First-principles data

## L12-ordered Ni3Co, +1.6% biaxial strain in the (001) plane
SOGGA results
total magnetic moment per atom: 0.9 μ_B/atom
experiment: unstrained Co0.25Ni0.75 (alloy, fcc, Fm-3m): saturation moment per atom 0.876 μB (298 K)

## CaMn2Ge2 in Fmmm
GGA-PBEsol results
total magnetic moment per atom: 0.8 μ_B/atom

## KCoO2 in P4/nmm, -2% biaxial strain in the (001) plane
LDA+U results
remark: not the ground state
total magnetic moment per atom: 1.0 μ_B/atom

## RhAg in Pm-3m
rVV10 results
total magnetic moment per atom: 0.5 μ_B/atom